DFT results

Calculations on an O atom (neighbours Ga at 1.83 Å (which has 4 O), Ga at 1.86 Å (3 O), Zn at 2.07 Å (4 O); 2.73 Å from the defect) at an O vacancy (charge +1; the missing O was bonded to 3 Ga; nearest metals Ga at 1.6 Å, Ga at 1.9 Å, Ga at 2.2 Å, Zn at 3.4 Å and Ga at 3.5 Å) in a-GaZnO (Ga:Zn = 2:1) with r2SCAN (remark: not checked against measurements; a learned potential made the glass; this form is never the stable one in HSE06) yield an A_iso(¹⁷O) of -32.8 MHz, a ¹⁷O hyperfine tensor eigenvalue closest to zero of -21.6 MHz, an intermediate-magnitude ¹⁷O A-tensor principal component of -21.9 MHz and a ¹⁷O hyperfine coupling Azz (largest-magnitude principal value) of -55.1 MHz. Calculations on an O atom (neighbours Ga at 1.84 Å (which has 3 O), In at 2.10 Å (6 O), In at 2.11 Å (5 O); 3.34 Å from the defect) at an O vacancy (charge +1; the missing O was bonded to 2 In and 2 Ga; nearest metals Ga at 1.8 Å, In at 2.5 Å, Ga at 2.6 Å, In at 2.8 Å and Ga at 3.4 Å) in a-InGaO (In:Ga = 2:1) with r2SCAN (remark: not checked against measurements; a learned potential made the glass; it may ionize in a larger cell; this form is never the stable one in HSE06) yield an A_iso(¹⁷O) of -46.4 MHz, a ¹⁷O hyperfine tensor eigenvalue closest to zero of -40.4 MHz, an intermediate-magnitude ¹⁷O A-tensor principal component of -40.9 MHz and a ¹⁷O hyperfine coupling Azz (largest-magnitude principal value) of -57.9 MHz. With LAK on r²SCAN geometries, we obtain for an O atom (neighbours Ga at 1.91 Å (which has 4 O), In at 2.08 Å (4 O), In at 2.16 Å (5 O), Zn at 2.25 Å (6 O); 2.68 Å from the defect) at an O vacancy (charge +1; the missing O was bonded to 2 In and 2 Ga; nearest metals In at 2.0 Å, Ga at 2.1 Å, Ga at 2.3 Å, In at 2.6 Å and Zn at 2.9 Å) in amorphous InGaZnO4 (remark: not checked against measurements; a learned potential made the glass; it may ionize in a larger cell; this form is never the stable one in HSE06) an A_iso(¹⁷O) of -60.2 MHz, a ¹⁷O hyperfine tensor eigenvalue closest to zero of -53.1 MHz, an intermediate-magnitude ¹⁷O A-tensor principal component of -53.3 MHz and a ¹⁷O hyperfine coupling Azz (largest-magnitude principal value) of -74.3 MHz. Calculations on an O atom (neighbours Ga at 1.81 Å (which has 4 O), In at 2.05 Å (6 O), In at 2.09 Å (3 O); 3.72 Å from the defect) at an O vacancy holding one H (charge 0; as H on metal; the missing O was bonded to 2 In and 1 Ga; nearest metals Ga at 1.8 Å, In at 2.2 Å, In at 2.3 Å, Ga at 3.0 Å and Ga at 3.4 Å) in a-InGaO (In:Ga = 1:2) with r2SCAN (remark: not checked against measurements; a learned potential made the glass; this form is never the stable one in HSE06) yield an A_iso(¹⁷O) of -71.0 MHz, a ¹⁷O hyperfine tensor eigenvalue closest to zero of -57.0 MHz, an intermediate-magnitude ¹⁷O A-tensor principal component of -57.0 MHz and a ¹⁷O hyperfine coupling Azz (largest-magnitude principal value) of -98.0 MHz. With r2SCAN, we obtain for an O atom (neighbours Ga at 1.81 Å (which has 3 O), In at 2.07 Å (5 O), In at 2.16 Å (5 O); 2.71 Å from the defect) at an O vacancy (charge +1; the missing O was bonded to 1 In and 2 Ga; nearest metals Ga at 1.8 Å, In at 2.3 Å, Ga at 3.0 Å, Zn at 3.1 Å and Ga at 3.4 Å) in amorphous In-Ga-Zn-O (In:Ga:Zn = 1:1:2) (remark: not checked against measurements; a learned potential made the glass; it may ionize in a larger cell; this form is never the stable one in HSE06) an A_iso(¹⁷O) of -101 MHz, a ¹⁷O hyperfine tensor eigenvalue closest to zero of -88.0 MHz, an intermediate-magnitude ¹⁷O A-tensor principal component of -89.0 MHz and a ¹⁷O hyperfine coupling Azz (largest-magnitude principal value) of -125 MHz. Calculations on an O atom (neighbours Ga at 1.94 Å (which has 5 O), Ga at 2.00 Å (4 O), Zn at 2.02 Å (5 O), Zn at 2.06 Å (5 O); 2.85 Å from the defect) at an O vacancy (charge +1; the missing O was bonded to 3 Ga; nearest metals Ga at 1.8 Å, Ga at 2.0 Å, Ga at 2.2 Å, Ga at 3.1 Å and Zn at 3.1 Å) in amorphous In-Ga-Zn-O (In:Ga:Zn = 1:4:1) with r2SCAN (remark: not checked against measurements; a learned potential made the glass; it may ionize in a larger cell; this form is never the stable one in HSE06) yield an A_iso(¹⁷O) of -109 MHz, a ¹⁷O hyperfine tensor eigenvalue closest to zero of -101 MHz, an intermediate-magnitude ¹⁷O A-tensor principal component of -101 MHz and a ¹⁷O hyperfine coupling Azz (largest-magnitude principal value) of -125 MHz. Calculations on an O atom (neighbours In at 2.11 Å (which has 5 O), In at 2.13 Å (6 O), In at 2.26 Å (7 O), In at 2.31 Å (6 O); 2.81 Å from the defect) at an O vacancy (charge +1; the missing O was bonded to 3 In; nearest metals In at 2.0 Å, In at 2.1 Å, In at 2.3 Å, In at 3.3 Å and Ga at 3.6 Å) in amorphous In-Ga-Zn-O (In:Ga:Zn = 3:1:1) with LAK on r²SCAN geometries (remark: not checked against measurements; a learned potential made the glass; it may ionize in a larger cell; this form is never the stable one in HSE06) yield an A_iso(¹⁷O) of -32.4 MHz, a ¹⁷O hyperfine tensor eigenvalue closest to zero of -27.1 MHz, an intermediate-magnitude ¹⁷O A-tensor principal component of -27.3 MHz and a ¹⁷O hyperfine coupling Azz (largest-magnitude principal value) of -42.8 MHz. With r2SCAN, we obtain for an O atom (neighbours Zn at 1.94 Å (which has 4 O), Zn at 1.98 Å (4 O), Zn at 1.98 Å (4 O), Zn at 2.07 Å (4 O); 2.52 Å from the defect) at interstitial H (charge 0; as H on metal; nearest metals Zn at 1.7 Å, Zn at 1.8 Å, Zn at 2.1 Å, Zn at 3.5 Å and Ga at 3.5 Å) in amorphous In-Ga-Zn-O (In:Ga:Zn = 2:1:3) (remark: a learned potential made the glass; the structure isn't a minimum in HSE06; this form is never the stable one in HSE06) an A_iso(¹⁷O) of -15.8 MHz, a ¹⁷O hyperfine tensor eigenvalue closest to zero of 6.6 MHz, an intermediate-magnitude ¹⁷O A-tensor principal component of 6.9 MHz and a ¹⁷O hyperfine coupling Azz (largest-magnitude principal value) of -61.0 MHz. Calculations on an O atom (neighbours Zn at 1.89 Å (which has 3 O), Zn at 2.01 Å (4 O), Zn at 2.07 Å (4 O), Ga at 2.08 Å (4 O); 2.62 Å from the defect) at an O vacancy (charge +1; the missing O was bonded to 1 Ga and 3 Zn; nearest metals Ga at 1.9 Å, Zn at 2.2 Å, Zn at 2.3 Å, Zn at 2.5 Å and Zn at 3.5 Å) in a-GaZnO (Ga:Zn = 1:2) with HSE06 on r²SCAN geometries (remark: not checked against measurements; a learned potential made the glass; it may ionize in a larger cell; this form is never the stable one in HSE06) yield an A_iso(¹⁷O) of -121 MHz, a ¹⁷O hyperfine tensor eigenvalue closest to zero of -112 MHz, an intermediate-magnitude ¹⁷O A-tensor principal component of -112 MHz and a ¹⁷O hyperfine coupling Azz (largest-magnitude principal value) of -140 MHz. Calculations on an O atom (neighbours In at 2.11 Å (which has 5 O), Zn at 2.12 Å (4 O), In at 2.17 Å (5 O), In at 2.20 Å (6 O); 2.89 Å from the defect) at an O vacancy (charge +1; the missing O was bonded to 2 In and 2 Zn; nearest metals In at 2.0 Å, Zn at 2.4 Å, In at 2.5 Å, Zn at 2.7 Å and Zn at 2.8 Å) in a-InZnO (In:Zn = 1:3) with r2SCAN (remark: not checked against measurements; a learned potential made the glass; it may ionize in a larger cell; this form is never the stable one in HSE06) yield an A_iso(¹⁷O) of -64.0 MHz, a ¹⁷O hyperfine tensor eigenvalue closest to zero of -54.0 MHz, an intermediate-magnitude ¹⁷O A-tensor principal component of -54.5 MHz and a ¹⁷O hyperfine coupling Azz (largest-magnitude principal value) of -83.6 MHz. With LAK on r²SCAN geometries, we obtain for an O atom (neighbours Zn at 1.83 Å (which has 2 O), Zn at 1.92 Å (4 O), Zn at 2.00 Å (4 O), Zn at 2.48 Å (4 O); 4.19 Å from the defect) at an O vacancy holding one H (charge 0; as H on metal; the missing O was bonded to 2 Ga and 1 Zn; nearest metals Ga at 1.8 Å, Zn at 2.0 Å, Ga at 2.4 Å, Zn at 2.5 Å and Zn at 3.1 Å) in amorphous In-Ga-Zn-O (In:Ga:Zn = 1:3:6) (remark: not checked against measurements; a learned potential made the glass; it may ionize in a larger cell; this form is never the stable one in HSE06) an A_iso(¹⁷O) of -56.7 MHz, a ¹⁷O hyperfine tensor eigenvalue closest to zero of -45.9 MHz, an intermediate-magnitude ¹⁷O A-tensor principal component of -46.2 MHz and a ¹⁷O hyperfine coupling Azz (largest-magnitude principal value) of -78.0 MHz. With r2SCAN, we obtain for an O atom (neighbours Ga at 1.92 Å (which has 3 O), Ga at 2.02 Å (5 O), In at 2.19 Å (6 O), In at 2.22 Å (6 O); 2.96 Å from the defect) at an O vacancy (charge +1; the missing O was bonded to 1 In, 1 Ga and 1 Zn; nearest metals Ga at 1.7 Å, Zn at 1.9 Å, In at 2.1 Å, In at 3.2 Å and Ga at 3.3 Å) in amorphous In-Ga-Zn oxide (In:Ga:Zn = 4:2:3) (remark: not checked against measurements; a learned potential made the glass; this form is never the stable one in HSE06) an A_iso(¹⁷O) of -32.9 MHz, a ¹⁷O hyperfine tensor eigenvalue closest to zero of -26.1 MHz, an intermediate-magnitude ¹⁷O A-tensor principal component of -26.2 MHz and a ¹⁷O hyperfine coupling Azz (largest-magnitude principal value) of -46.6 MHz. With r2SCAN, we obtain for an O atom (neighbours Ga at 1.88 Å (which has 4 O), Ga at 1.91 Å (4 O), Ga at 1.92 Å (4 O); 2.91 Å from the defect) at an O vacancy (charge +1; the missing O was bonded to 1 Ga and 2 Zn; nearest metals Ga at 1.6 Å, Zn at 1.6 Å, Zn at 2.5 Å, Ga at 3.3 Å and Ga at 3.3 Å) in a-GaZnO (Ga:Zn = 1:1) (remark: not checked against measurements; a learned potential made the glass; this form is never the stable one in HSE06) an A_iso(¹⁷O) of -92.0 MHz, a ¹⁷O hyperfine tensor eigenvalue closest to zero of -79.0 MHz, an intermediate-magnitude ¹⁷O A-tensor principal component of -79.0 MHz and a ¹⁷O hyperfine coupling Azz (largest-magnitude principal value) of -117 MHz. Calculations on an O atom (neighbours Ga at 1.85 Å (which has 4 O), In at 2.12 Å (6 O), In at 2.13 Å (3 O); 3.08 Å from the defect) at an O vacancy (charge +1; the missing O was bonded to 1 In and 2 Ga; nearest metals In at 1.7 Å, Ga at 2.0 Å, Ga at 2.0 Å, Ga at 3.6 Å and Ga at 3.8 Å) in amorphous In-Ga-Zn-O (In:Ga:Zn = 1:2:1) with LAK on r²SCAN geometries (remark: not checked against measurements; a learned potential made the glass; this form is never the stable one in HSE06) yield an A_iso(¹⁷O) of -34.1 MHz, a ¹⁷O hyperfine tensor eigenvalue closest to zero of -24.2 MHz, an intermediate-magnitude ¹⁷O A-tensor principal component of -24.5 MHz and a ¹⁷O hyperfine coupling Azz (largest-magnitude principal value) of -53.7 MHz. With r2SCAN, we obtain for an O atom (neighbours Ga at 1.88 Å (which has 4 O), Ga at 1.95 Å (4 O), In at 2.29 Å (7 O), In at 2.58 Å (5 O); 3.02 Å from the defect) at an O vacancy holding one H (charge 0; as H on metal; the missing O was bonded to 1 In and 2 Ga; nearest metals Ga at 1.9 Å, In at 2.1 Å, Ga at 2.1 Å, Ga at 3.1 Å and Ga at 3.6 Å) in a-InGaO (In:Ga = 1:5) (remark: not checked against measurements; a learned potential made the glass; this form is never the stable one in HSE06) an A_iso(¹⁷O) of -111 MHz, a ¹⁷O hyperfine tensor eigenvalue closest to zero of -94.0 MHz, an intermediate-magnitude ¹⁷O A-tensor principal component of -94.0 MHz and a ¹⁷O hyperfine coupling Azz (largest-magnitude principal value) of -145 MHz. With HSE06 on r²SCAN geometries, we obtain for an O atom (neighbours Zn at 1.95 Å (which has 4 O), Zn at 1.98 Å (4 O), Zn at 2.02 Å (4 O), Zn at 2.03 Å (4 O); 2.31 Å from the defect) at interstitial H (charge 0; as H on metal; nearest metals Zn at 1.7 Å, Zn at 1.7 Å, Zn at 2.4 Å, Zn at 2.7 Å and Zn at 2.8 Å) in a-InZnO (In:Zn = 1:5) (remark: a learned potential made the glass; this form is never the stable one in HSE06) an A_iso(¹⁷O) of -44.0 MHz, a ¹⁷O hyperfine tensor eigenvalue closest to zero of -13.0 MHz, an intermediate-magnitude ¹⁷O A-tensor principal component of -13.0 MHz and a ¹⁷O hyperfine coupling Azz (largest-magnitude principal value) of -106 MHz.